First-principles data

Ti5ZrHf2N4 in Amm2 by GGA-PBEsol => formation energy from the elements -1.43 eV per atom
NbSSe in R3m by DFT-LDA (remark: doubtful: it includes the strain energy of another functional's geometry) => formation energy from the elements -1.08 eV per atom
Mg2Zn3O5 in Imm2 by GGA-PBEsol => formation energy from the elements -1.97 eV per atom
alpha-cristobalite silica by MACE-MPA-0+D3(BJ) (machine-learned potential) => formation energy from the elements -2.99 eV per atom; vs measured: formation enthalpy = -909.5 kJ/mol (α-cristobalite, 298 K)
Cd3SSe2 in Imm2 by r²SCAN => formation energy from the elements -0.76 eV per atom
HgCdTe2 in I-42d by MACE-MPA-0 (machine-learned potential) => formation energy from the elements -0.34 eV per atom
LaCuOS (lanthanum copper oxysulfide) in P4/nmm by MACE-MPA-0 (machine-learned potential) => formation energy from the elements -2.13 eV per atom
VInC2 in R3m by DFT-LDA (remark: doubtful: it includes the strain energy of another functional's geometry) => formation energy from the elements 0.69 eV per atom